Simulation summary

Within HSE06, the random-alloy phase of Cu2MgSiSe0.417S3.583 [#31] is found to have an energy gap Eg from the VBM to the CB valley at k ≈ (0, 0, 0.39) of 3.19 eV, an energy gap to the conduction band edge at the zone-boundary point k = (0, 0.5, 0) of 3.31 eV and an energy gap Eg from the VBM to the CB valley at k ≈ (0, 0, 0.22) of 3.36 eV.